{"compound": "Y5HfAl3Si6", "space_group": "Imm2, #44", "method": "r²SCAN", "density [g/cc]": 4.91, "signed distance to the hull of all other phases (positive above) [meV/atom]": 14, "cohesive energy [eV atom⁻¹]": 5.13, "total DOS at the Fermi energy [per eV per atom]": 0.31}